Relaxed structures from a DFT study of these cases:
- a regular C-C bond with added H near the interface of SiO2 on the polar faces of 4H-SiC (model 4)
- a regular C-C bond near the interface of SiO2 on the polar faces of 4H-SiC (model 4)

They can include metastable forms and reference structures, such as a clean host or a free molecule. Learned potentials proposed many of the starting structures, and made any amorphous part.

A periodic cell (C92H9O62Si118, charge +1), relaxed in r2SCAN:
281
Lattice="11.0972 0 0 -0.4268 11.089 0 -0.2095 -0.4619 25.8273" pbc="T T T"
C 8.887 4.116 0.642
C 10.213 9.21 0.553
C 1.646 0.389 0.706
C 9.739 1.119 0.716
C 6.715 1.913 0.685
C 0.763 3.325 0.707
C 7.177 9.959 0.682
C 4.181 10.661 0.737
C 3.771 2.57 0.826
C 5.923 4.711 0.807
C 2.948 5.529 0.775
C -0.042 6.274 0.759
C 8.048 7.027 0.788
C 5.073 7.732 0.822
C 2.183 8.556 0.76
Si 6.316 0.148 1.25
Si 0.352 1.604 1.339
Si 8.453 2.368 1.293
Si 2.481 3.812 1.349
Si 10.595 4.564 1.336
Si 1.682 6.783 1.298
Si 9.771 7.516 1.303
Si 0.805 9.743 1.304
Si 8.921 10.455 1.253
Si 3.35 0.837 1.369
Si 7.63 5.299 1.368
Si 4.647 6.002 1.356
Si 6.773 8.234 1.377
Si 5.447 3.052 1.511
Si 3.843 8.967 1.506
C 6.352 0.125 3.193
C 0.366 1.595 3.232
C 8.474 2.346 3.211
C 10.606 4.553 3.234
C 1.666 6.786 3.217
C 9.769 7.52 3.215
C 0.798 9.722 3.211
C 8.916 10.459 3.181
C 3.357 0.843 3.262
C 5.48 3.056 3.348
C 2.494 3.809 3.253
C 7.628 5.29 3.262
C 4.66 6.013 3.261
C 6.78 8.253 3.263
C 3.813 8.983 3.343
Si 9.753 1.102 3.835
Si -0.049 6.287 3.84
Si 10.187 9.236 3.841
Si 7.206 9.984 3.839
Si 1.645 0.359 3.859
Si 6.783 1.829 3.879
Si 3.762 2.569 3.904
Si 0.787 3.321 3.863
Si 8.908 4.058 3.868
Si 5.929 4.794 3.904
Si 2.936 5.538 3.857
Si 8.066 7.021 3.865
Si 5.089 7.739 3.904
Si 2.079 8.495 3.873
Si 4.232 10.723 3.886
C 9.755 1.102 5.743
C -0.053 6.279 5.74
C 10.186 9.239 5.74
C 7.205 9.985 5.744
C 1.648 0.362 5.754
C 6.783 1.835 5.775
C 3.779 2.573 5.784
C 0.791 3.317 5.755
C 8.911 4.052 5.763
C 5.929 4.795 5.785
C 2.935 5.538 5.752
C 8.06 7.017 5.758
C 5.079 7.752 5.781
C 2.075 8.498 5.76
C 4.227 10.722 5.773
Si 8.059 0.609 6.399
Si 5.074 1.349 6.407
Si 2.07 2.09 6.39
Si 10.188 2.822 6.393
Si 7.211 3.56 6.404
Si 4.214 4.301 6.386
Si 1.224 5.044 6.369
Si 9.338 5.78 6.378
Si 6.353 6.521 6.396
Si 3.363 7.264 6.379
Si 0.366 8.005 6.376
Si 8.479 8.748 6.373
Si 5.505 9.485 6.393
Si 2.511 10.225 6.381
Si 10.608 10.964 6.374
C -0.062 -0.119 8.274
C 8.056 0.614 8.309
C 5.077 1.343 8.312
C 2.075 2.097 8.287
C 10.193 2.822 8.31
C 7.213 3.562 8.31
C 4.219 4.293 8.278
C 1.228 5.044 8.264
C 9.332 5.779 8.277
C 6.341 6.522 8.284
C 3.364 7.264 8.271
C 0.364 8.006 8.277
C 8.472 8.748 8.273
C 5.505 9.486 8.297
C 2.512 10.226 8.278
Si 1.651 0.371 8.882
Si 9.758 1.096 8.938
Si 6.779 1.844 8.942
Si 3.787 2.569 8.9
Si 0.803 3.333 8.917
Si 8.923 4.06 8.931
Si 5.923 4.795 8.896
Si 2.941 5.531 8.867
Si -0.055 6.268 8.879
Si 8.045 7.017 8.881
Si 5.068 7.763 8.902
Si 2.084 8.497 8.879
Si 10.176 9.248 8.883
Si 7.209 9.981 8.931
Si 4.219 10.702 8.925
C 2.952 5.526 10.741
C 1.651 0.375 10.756
C 3.789 2.551 10.802
C 0.813 3.343 10.839
C 8.93 4.064 10.848
C 5.917 4.797 10.786
C -0.05 6.265 10.761
C 8.037 7.017 10.757
C 5.068 7.768 10.801
C 2.082 8.49 10.763
C 10.172 9.25 10.766
C 7.208 9.991 10.844
C 4.218 10.688 10.834
C 9.752 1.098 10.856
C 6.773 1.853 10.863
Si 1.665 6.751 11.339
Si 9.759 7.508 11.325
Si 0.793 9.734 11.342
Si 3.351 0.82 11.425
Si 0.378 1.602 11.417
Si 5.466 3.088 11.421
Si 2.553 3.811 11.393
Si 7.624 5.295 11.405
Si 4.64 6.043 11.379
Si 6.781 8.261 11.426
Si 6.343 0.121 11.486
Si 8.485 2.349 11.498
Si 10.637 4.58 11.501
Si 3.764 8.958 11.466
Si 8.914 10.45 11.515
C 9.748 7.486 13.146
C 1.683 6.702 13.186
C 0.785 9.725 13.182
C 3.302 0.645 13.321
C 0.38 1.609 13.281
C 2.706 3.76 13.322
C 7.606 5.292 13.295
C 4.631 6.051 13.259
C 6.79 8.262 13.325
C 6.318 0.134 13.397
C 8.454 2.365 13.427
C 5.315 3.122 13.363
C 3.741 8.896 13.446
C 10.678 4.59 13.527
C 8.923 10.424 13.561
H 3.534 1.602 13.806
Si 8.109 7.032 13.832
Si 1.583 0.292 13.879
C 3.935 3.179 13.898
Si 5.889 4.882 13.909
Si 2.953 5.591 13.896
Si 5.112 7.71 13.934
Si 1.884 8.414 13.935
Si 9.783 1.124 14.018
Si 6.729 1.867 14.047
Si 0.895 3.279 14.003
Si 8.881 4.113 14.044
Si -0.002 6.466 13.951
Si 10.32 9.068 13.953
Si 4.189 10.614 13.986
Si 7.141 9.957 14.082
H 3.867 2.981 14.975
C 0.373 7.996 15.166
O 8.427 6.989 15.444
O 1.439 0.364 15.524
O 5.686 4.935 15.53
O 2.83 5.488 15.514
O 10.054 1.268 15.647
O 0.979 2.979 15.628
O 5.377 7.514 15.553
O 4.23 10.588 15.625
O 6.903 1.945 15.661
O 8.601 4.362 15.659
O 6.767 9.874 15.707
Si 0.481 1.513 16.198
H 0.377 8.046 16.248
Si 8.463 5.76 16.511
Si 5.623 6.234 16.538
Si 5.441 10.188 16.64
Si 2.895 5.533 17.14
Si 6.689 1.856 17.266
O 7.054 6.04 17.321
O 9.799 5.752 17.398
O 1.442 6.136 17.53
O 4.311 6.287 17.488
O 6.198 0.365 17.572
O 5.485 2.879 17.571
O 0.592 1.445 17.778
O 4.886 9.17 17.789
O 3.181 4.132 17.892
O 7.984 2.024 18.229
Si -0.022 6.231 18.253
O -0.362 7.782 18.58
Si 4.443 3.445 18.669
O 10.48 10.394 19.156
Si 0.234 0.881 19.25
Si 4.575 9.627 19.335
O 3.921 -0.259 19.444
O 3.719 2.293 19.485
O 0.056 5.248 19.553
Si -0.026 8.966 19.635
O 5.378 4.323 19.678
O 10.113 1.806 19.798
Si 8.492 1.983 19.792
O 1.577 9.019 19.765
O 5.948 10.037 20.02
O 1.576 0.939 20.15
Si 3.197 0.968 20.201
O 2.251 6.481 20.229
O 4.024 8.38 20.214
O 7.913 3.394 20.385
Si 2.521 8.033 20.638
O 7.972 0.769 20.744
Si 1.092 5.461 20.765
Si 6.429 3.895 20.859
O 8.243 9.27 20.934
O 10.572 8.492 21.1
Si 7.069 10.355 21.098
O 1.823 4.16 21.399
O 5.8 2.59 21.572
O 8.57 6.746 21.721
O 3.655 1.073 21.76
Si 9.144 8.257 21.802
O 6.53 5.141 21.878
O 0.397 6.179 22.037
O 2.136 8.218 22.214
Si 4.578 2.158 22.518
O 6.558 10.082 22.613
Si 7.484 6.106 22.75
O 3.799 3.511 22.945
Si 2.455 4.372 22.9
Si 1.389 7.024 23.04
O 2.618 5.954 23.302
O 6.634 7.38 23.373
O 9.18 8.561 23.408
Si 6.249 8.947 23.736
O 5.213 1.538 23.881
O 8.234 5.175 23.888
O 4.641 9.034 23.945
O 7.659 2.547 24.044
O 2.969 -0.344 24.139
O 0.99 1.429 24.105
O 10.126 3.263 24.089
O 1.483 3.922 24.083
O -0.02 10.056 24.071
O 0.326 7.462 24.181
Si 10.371 8.678 24.514
Si 8.655 3.732 24.574
Si 1.471 0.002 24.675
Si 0.476 2.846 24.687
Si 6.278 2.273 24.858
Si 3.466 9.626 24.87
O 7.043 9.462 25.056
O 5.746 3.833 25.216
O 2.454 8.327 25.197
H 9.536 0.667 25.443
H 2.776 5.076 25.512
H -0.256 5.794 25.491
H 7.799 6.565 25.524
H 3.627 2.121 25.559
H 4.805 7.276 25.556

A periodic cell (C92H9O62Si118, charge +1), relaxed in r2SCAN:
281
Lattice="11.0972 0 0 -0.4268 11.089 0 -0.2095 -0.4619 25.8273" pbc="T T T"
C 8.889 4.121 0.641
C 10.218 9.213 0.552
C 1.648 0.393 0.707
C 9.742 1.123 0.715
C 6.717 1.917 0.687
C 0.765 3.329 0.709
C 7.179 9.964 0.676
C 4.183 10.666 0.738
C 3.773 2.575 0.826
C 5.926 4.716 0.807
C 2.95 5.535 0.775
C -0.039 6.279 0.759
C 8.051 7.032 0.786
C 5.075 7.737 0.822
C 2.185 8.561 0.763
Si 6.319 0.152 1.249
Si 8.924 10.459 1.249
Si 0.355 1.608 1.34
Si 8.456 2.372 1.293
Si 2.483 3.818 1.349
Si 10.598 4.569 1.336
Si 1.684 6.789 1.3
Si 9.774 7.52 1.305
Si 0.808 9.748 1.307
Si 3.352 0.842 1.369
Si 7.633 5.304 1.366
Si 4.649 6.007 1.356
Si 6.775 8.239 1.375
Si 5.45 3.057 1.511
Si 3.846 8.972 1.509
C 6.356 0.13 3.193
C 0.371 1.601 3.233
C 8.478 2.352 3.21
C 10.61 4.56 3.234
C 1.669 6.793 3.219
C 9.772 7.526 3.216
C 0.802 9.728 3.214
C 8.919 10.463 3.179
C 3.361 0.849 3.263
C 5.483 3.062 3.347
C 2.497 3.816 3.253
C 7.632 5.296 3.26
C 4.662 6.02 3.262
C 6.783 8.258 3.262
C 3.816 8.988 3.345
Si 9.758 1.106 3.833
Si -0.046 6.294 3.842
Si 10.191 9.242 3.843
Si 7.21 9.988 3.839
Si 1.649 0.365 3.861
Si 6.787 1.835 3.877
Si 3.766 2.576 3.904
Si 0.79 3.328 3.863
Si 8.911 4.064 3.867
Si 5.932 4.801 3.903
Si 2.939 5.545 3.858
Si 8.069 7.027 3.866
Si 5.092 7.745 3.907
Si 2.083 8.501 3.878
Si 4.235 10.729 3.887
C 9.761 1.107 5.741
C -0.049 6.287 5.743
C 10.192 9.247 5.743
C 7.209 9.988 5.744
C 1.654 0.37 5.756
C 6.788 1.841 5.771
C 3.783 2.581 5.783
C 0.795 3.325 5.755
C 8.914 4.059 5.761
C 5.934 4.804 5.783
C 2.937 5.547 5.752
C 8.064 7.024 5.76
C 5.082 7.758 5.785
C 2.08 8.506 5.766
C 4.23 10.728 5.774
Si 8.064 0.613 6.393
Si 5.079 1.355 6.403
Si 2.074 2.099 6.39
Si 10.191 2.828 6.389
Si 7.213 3.567 6.399
Si 4.218 4.313 6.383
Si 1.228 5.051 6.371
Si 9.342 5.787 6.379
Si 6.357 6.529 6.401
Si 3.365 7.271 6.387
Si 0.372 8.013 6.38
Si 8.485 8.754 6.376
Si 5.508 9.492 6.396
Si 2.515 10.233 6.388
Si 10.616 10.971 6.377
C -0.05 -0.11 8.28
C 8.063 0.614 8.297
C 5.083 1.351 8.303
C 2.081 2.109 8.286
C 10.194 2.827 8.306
C 7.215 3.569 8.303
C 4.224 4.309 8.27
C 1.23 5.051 8.268
C 9.338 5.786 8.279
C 6.346 6.53 8.291
C 3.365 7.271 8.283
C 0.372 8.014 8.283
C 8.484 8.755 8.278
C 5.506 9.494 8.301
C 2.516 10.236 8.289
Si 1.661 0.388 8.894
Si 9.76 1.1 8.929
Si 6.79 1.845 8.928
Si 3.8 2.588 8.886
Si 0.802 3.34 8.913
Si 8.922 4.065 8.924
Si 5.925 4.8 8.899
Si 2.943 5.535 8.878
Si -0.05 6.277 8.882
Si 8.052 7.024 8.886
Si 5.069 7.77 8.911
Si 2.088 8.507 8.895
Si 10.189 9.258 8.891
Si 7.214 9.984 8.925
Si 4.223 10.716 8.931
C 1.667 0.407 10.78
C 9.752 1.095 10.846
C 6.793 1.846 10.831
C 3.81 2.583 10.765
C 0.799 3.348 10.841
C 8.924 4.069 10.84
C 5.92 4.796 10.788
C 2.947 5.519 10.759
C -0.045 6.277 10.768
C 8.048 7.024 10.762
C 5.065 7.775 10.811
C 2.086 8.504 10.784
C 10.197 9.264 10.78
C 7.213 9.986 10.833
C 4.22 10.713 10.845
Si 9.769 7.523 11.333
Si 3.382 0.889 11.432
Si 0.362 1.612 11.41
Si 5.499 3.068 11.426
Si 2.542 3.788 11.394
Si 7.616 5.302 11.405
Si 4.64 6.041 11.387
Si 1.674 6.757 11.362
Si 6.783 8.261 11.426
Si 0.819 9.768 11.372
Si 6.36 0.125 11.475
Si 8.491 2.346 11.483
Si 10.619 4.595 11.474
Si 3.77 8.985 11.48
Si 8.915 10.445 11.502
C 1.708 6.698 13.214
C 9.769 7.526 13.156
C 0.862 9.839 13.227
C 0.312 1.602 13.288
C 5.387 3.02 13.348
C 2.863 3.708 13.297
C 7.564 5.302 13.291
C 4.641 6.065 13.262
C 6.794 8.254 13.321
C 6.359 0.127 13.38
C 3.432 1.055 13.354
C 8.478 2.355 13.425
C 10.578 4.661 13.501
C 3.749 8.986 13.464
C 8.91 10.393 13.529
C 3.903 2.586 13.777
Si 8.113 7.034 13.831
Si 1.697 0.462 13.896
Si 5.833 4.795 13.896
Si 3.003 5.53 13.889
Si 5.113 7.731 13.937
Si 1.919 8.449 13.945
Si 10.359 9.122 13.95
Si 9.732 1.045 14.018
Si 6.754 1.854 14.019
H 2.069 3.479 14.044
Si 8.788 4.13 14.03
Si 0.012 6.517 13.968
Si 4.203 10.763 13.981
Si 0.396 3.225 14.084
Si 7.131 9.935 14.068
H 3.876 2.607 14.872
C 0.393 8.039 15.172
O 8.438 6.975 15.442
O 1.525 0.533 15.543
O 5.642 4.902 15.522
O 2.797 5.396 15.503
O 6.931 1.916 15.646
O 5.37 7.505 15.551
O 4.25 10.694 15.622
O 10.015 1.071 15.656
O 0.611 3.029 15.682
O 8.567 4.348 15.653
O 6.753 9.859 15.691
Si 0.389 1.473 16.242
H 0.396 8.096 16.254
Si 8.439 5.747 16.509
Si 5.592 6.207 16.515
Si 5.441 10.212 16.628
Si 2.876 5.484 17.125
Si 6.722 1.846 17.251
O 7.024 6.024 17.303
O 9.771 5.718 17.404
O 1.416 6.081 17.515
O 4.276 6.268 17.462
O 6.259 0.35 17.589
O 5.506 2.852 17.573
O 4.845 9.186 17.749
O 0.526 1.421 17.811
O 3.179 4.091 17.886
O 8.022 2.039 18.212
Si -0.04 6.192 18.249
O -0.372 7.748 18.574
Si 4.449 3.413 18.658
O 10.468 10.361 19.171
Si 0.213 0.846 19.293
Si 4.573 9.592 19.315
O 3.937 -0.285 19.478
O 3.724 2.26 19.475
O 0.038 5.215 19.555
Si -0.032 8.929 19.631
O 5.367 4.305 19.673
O 1.572 8.991 19.739
Si 8.477 1.972 19.79
O 10.097 1.766 19.857
O 5.969 9.936 19.99
O 1.578 0.909 20.154
Si 3.2 0.948 20.211
O 2.23 6.451 20.213
O 4.015 8.331 20.17
O 7.902 3.383 20.384
Si 2.515 8.003 20.611
O 7.904 0.756 20.707
Si 1.078 5.434 20.763
Si 6.418 3.888 20.856
O 8.278 9.294 20.946
O 10.58 8.456 21.099
Si 7.057 10.33 21.078
O 1.818 4.139 21.402
O 5.791 2.589 21.578
O 8.554 6.75 21.716
O 3.646 1.072 21.771
Si 9.15 8.252 21.807
O 6.522 5.139 21.871
O 0.391 6.155 22.038
O 2.135 8.201 22.188
Si 4.574 2.154 22.526
O 6.54 10.064 22.593
Si 7.474 6.103 22.746
Si 2.452 4.366 22.901
O 3.794 3.506 22.957
Si 1.388 7.014 23.025
O 2.62 5.95 23.291
O 6.625 7.374 23.377
O 9.185 8.55 23.412
Si 6.24 8.943 23.732
O 5.214 1.534 23.887
O 8.23 5.173 23.882
O 4.634 9.031 23.946
O 7.66 2.546 24.044
O 2.969 -0.341 24.14
O 0.99 1.433 24.105
O 10.125 3.263 24.088
O 1.479 3.928 24.088
O -0.019 10.058 24.07
O 0.335 7.464 24.172
Si 10.379 8.677 24.514
Si 8.654 3.733 24.572
Si 1.471 0.005 24.676
Si 0.474 2.849 24.689
Si 6.279 2.275 24.86
Si 3.465 9.629 24.873
O 7.037 9.468 25.047
O 5.748 3.836 25.216
O 2.454 8.332 25.201
H 9.54 0.674 25.442
H 2.777 5.084 25.512
H -0.252 5.8 25.492
H 7.805 6.57 25.523
H 3.629 2.126 25.56
H 4.805 7.281 25.557

A periodic cell (C92H9O62Si118, charge +1), relaxed in r2SCAN:
281
Lattice="11.0972 0 0 -0.4268 11.089 0 -0.2095 -0.4619 25.8273" pbc="T T T"
C 8.886 4.117 0.646
C 10.212 9.212 0.554
C 1.645 0.39 0.71
C 9.739 1.12 0.719
C 6.715 1.914 0.691
C 0.763 3.326 0.712
C 7.175 9.961 0.679
C 4.18 10.662 0.74
C 3.77 2.571 0.83
C 5.923 4.713 0.812
C 2.948 5.53 0.779
C -0.043 6.276 0.762
C 8.047 7.028 0.79
C 5.071 7.733 0.825
C 2.181 8.557 0.764
Si 6.316 0.148 1.254
Si 0.352 1.604 1.344
Si 8.453 2.369 1.299
Si 10.595 4.566 1.341
Si 1.681 6.784 1.304
Si 9.77 7.517 1.308
Si 0.804 9.744 1.309
Si 8.919 10.456 1.255
Si 3.349 0.838 1.374
Si 2.48 3.814 1.355
Si 7.63 5.301 1.373
Si 4.646 6.003 1.362
Si 6.771 8.235 1.379
Si 5.447 3.053 1.517
Si 3.842 8.967 1.512
C 6.352 0.125 3.196
C 0.366 1.596 3.236
C 8.474 2.347 3.214
C 10.605 4.555 3.238
C 1.665 6.787 3.221
C 9.767 7.522 3.219
C 0.797 9.723 3.216
C 8.914 10.459 3.183
C 3.357 0.843 3.266
C 2.493 3.81 3.257
C 7.628 5.291 3.265
C 4.659 6.014 3.266
C 6.779 8.254 3.266
C 3.812 8.983 3.348
C 5.48 3.057 3.352
Si 9.753 1.101 3.838
Si -0.05 6.289 3.846
Si 10.186 9.236 3.847
Si 7.205 9.983 3.844
Si 1.644 0.359 3.864
Si 6.783 1.83 3.883
Si 3.762 2.571 3.908
Si 0.786 3.322 3.867
Si 8.907 4.059 3.872
Si 5.928 4.796 3.909
Si 2.934 5.539 3.863
Si 8.065 7.022 3.871
Si 5.088 7.74 3.911
Si 2.078 8.496 3.88
Si 4.231 10.723 3.892
C 9.755 1.1 5.745
C -0.055 6.281 5.745
C 10.186 9.24 5.746
C 7.204 9.982 5.75
C 1.648 0.362 5.758
C 6.784 1.834 5.777
C 3.778 2.575 5.786
C 0.789 3.318 5.757
C 8.909 4.053 5.765
C 5.929 4.797 5.787
C 2.933 5.54 5.754
C 8.059 7.017 5.764
C 5.078 7.751 5.788
C 2.074 8.499 5.767
C 4.226 10.721 5.778
Si 8.059 0.607 6.402
Si 5.074 1.349 6.41
Si 2.068 2.092 6.392
Si 10.184 2.821 6.394
Si 7.208 3.561 6.407
Si 4.213 4.306 6.388
Si 1.222 5.045 6.374
Si 9.337 5.781 6.384
Si 6.352 6.521 6.407
Si 3.361 7.264 6.389
Si 0.366 8.006 6.383
Si 8.479 8.747 6.381
Si 5.503 9.485 6.402
Si 2.51 10.226 6.389
Si 10.609 10.964 6.38
C -0.058 -0.119 8.283
C 8.057 0.608 8.308
C 5.077 1.345 8.31
C 2.074 2.1 8.285
C 10.186 2.819 8.307
C 7.21 3.562 8.311
C 4.219 4.301 8.273
C 1.224 5.043 8.267
C 9.331 5.779 8.283
C 6.34 6.521 8.296
C 3.36 7.263 8.283
C 0.366 8.007 8.284
C 8.476 8.746 8.284
C 5.502 9.485 8.308
C 2.512 10.228 8.288
Si 1.656 0.379 8.889
Si 9.756 1.094 8.937
Si 6.782 1.841 8.94
Si 3.79 2.582 8.891
Si 0.794 3.331 8.914
Si 8.918 4.058 8.933
Si 5.919 4.791 8.909
Si 2.936 5.526 8.88
Si -0.056 6.269 8.886
Si 8.045 7.013 8.893
Si 5.063 7.76 8.918
Si 2.083 8.497 8.892
Si 10.181 9.249 8.894
Si 7.21 9.977 8.935
Si 4.218 10.708 8.931
C 1.663 0.39 10.774
C 6.783 1.842 10.847
C 3.795 2.578 10.77
C 0.793 3.338 10.825
C 8.923 4.062 10.848
C 5.912 4.785 10.799
C 2.94 5.513 10.753
C -0.05 6.268 10.766
C 8.038 7.012 10.769
C 5.059 7.762 10.82
C 2.083 8.493 10.779
C 10.185 9.254 10.783
C 7.209 9.979 10.848
C 4.217 10.702 10.848
C 9.75 1.09 10.86
Si 9.761 7.508 11.335
Si 3.379 0.882 11.412
Si 0.367 1.608 11.41
Si 5.475 3.061 11.444
Si 2.527 3.789 11.413
Si 7.612 5.287 11.42
Si 4.628 6.025 11.398
Si 1.668 6.746 11.357
Si 6.777 8.249 11.437
Si 0.81 9.746 11.354
Si 6.354 0.119 11.482
Si 8.486 2.344 11.495
Si 10.626 4.583 11.493
Si 3.765 8.971 11.479
Si 8.912 10.442 11.517
C 1.703 6.695 13.204
C 9.756 7.507 13.158
C 0.849 9.798 13.214
C 3.413 1.035 13.346
C 0.358 1.609 13.302
C 2.64 3.669 13.324
C 7.575 5.272 13.308
C 4.607 6.028 13.273
C 6.782 8.242 13.335
C 6.345 0.123 13.39
C 8.473 2.353 13.431
C 5.318 3.014 13.365
C 10.655 4.606 13.512
C 3.742 8.973 13.467
C 8.916 10.409 13.569
Si 1.69 0.42 13.747
C 3.786 2.583 13.787
Si 8.102 7.011 13.836
Si 5.82 4.775 13.904
Si 2.942 5.466 13.886
Si 0.009 6.479 13.945
Si 5.095 7.7 13.944
Si 1.915 8.415 13.938
Si 9.775 1.096 14.005
Si 6.731 1.862 14.018
Si 0.87 3.304 13.959
Si 8.866 4.113 14.033
Si 10.343 9.097 13.956
Si 4.192 10.75 13.965
Si 7.12 9.934 14.078
H 3.774 2.596 14.882
C 0.39 8.02 15.166
O 8.435 6.971 15.449
O 5.649 4.886 15.533
O 2.809 5.431 15.517
O 1.567 0.483 15.558
O 6.912 1.918 15.648
O 0.896 3.042 15.626
O 5.361 7.489 15.56
O 4.154 10.704 15.629
O 10.097 1.166 15.654
O 8.61 4.337 15.66
O 6.685 9.874 15.697
H 2.371 0.249 16.057
Si 0.419 1.634 16.245
H 0.386 8.055 16.249
Si 8.452 5.735 16.507
Si 5.601 6.19 16.521
Si 5.379 10.226 16.628
Si 2.881 5.502 17.13
Si 6.685 1.86 17.245
O 7.037 6.006 17.307
O 9.781 5.728 17.412
O 1.429 6.116 17.53
O 4.297 6.255 17.487
O 6.169 0.378 17.58
O 5.492 2.888 17.578
O 0.632 1.445 17.794
O 4.793 9.202 17.757
O 3.156 4.106 17.907
O 7.992 2.01 18.203
Si -0.033 6.21 18.251
O -0.376 7.765 18.579
Si 4.438 3.442 18.669
O 10.496 10.385 19.135
Si 0.232 0.87 19.275
Si 4.554 9.618 19.327
O 3.904 -0.266 19.473
O 3.722 2.274 19.478
O 0.05 5.231 19.557
Si -0.03 8.947 19.628
O 5.359 4.321 19.69
O 1.574 8.999 19.744
O 10.099 1.791 19.784
Si 8.472 1.97 19.773
O 5.952 9.997 19.981
O 1.571 0.938 20.169
Si 3.195 0.972 20.226
O 2.247 6.466 20.228
O 4.018 8.365 20.203
O 7.898 3.381 20.364
Si 2.516 8.017 20.629
O 7.947 0.755 20.717
Si 1.087 5.45 20.767
Si 6.422 3.893 20.858
O 8.248 9.272 20.926
O 10.572 8.498 21.099
Si 7.054 10.336 21.077
O 1.818 4.152 21.408
O 5.799 2.589 21.579
O 8.571 6.75 21.724
O 3.646 1.087 21.781
Si 9.143 8.261 21.804
O 6.539 5.138 21.873
O 0.391 6.177 22.034
O 2.127 8.217 22.202
Si 4.58 2.168 22.534
O 6.537 10.066 22.59
Si 7.486 6.104 22.751
Si 2.453 4.376 22.908
O 3.803 3.525 22.954
Si 1.381 7.026 23.036
O 2.612 5.959 23.299
O 6.631 7.377 23.372
O 9.177 8.571 23.406
Si 6.24 8.944 23.733
O 5.214 1.542 23.891
O 8.236 5.174 23.888
O 4.633 9.029 23.945
O 7.66 2.548 24.047
O 2.968 -0.345 24.142
O 0.993 1.433 24.107
O 10.127 3.263 24.091
O 1.483 3.925 24.09
O -0.022 10.061 24.073
O 0.319 7.467 24.175
Si 10.367 8.684 24.516
Si 8.656 3.732 24.579
Si 1.471 0.005 24.68
Si 0.476 2.847 24.693
Si 6.281 2.276 24.867
Si 3.463 9.624 24.875
O 7.035 9.468 25.049
O 5.749 3.836 25.221
O 2.449 8.328 25.2
H 9.536 0.67 25.446
H 2.775 5.078 25.517
H -0.256 5.796 25.494
H 7.799 6.565 25.526
H 3.627 2.122 25.564
H 4.802 7.276 25.559
